With DFT-PBE, we obtain for a freestanding sheet of ordered MoSe0.5Te1.5 (-1% uniaxial strain along a shortest lattice vector) (remark: doubtful) an ionization potential (IP) of 5.1 eV. With DFT-PBEsol, we obtain for a freestanding sheet of BN an ionization potential (IP) of 5.9 eV.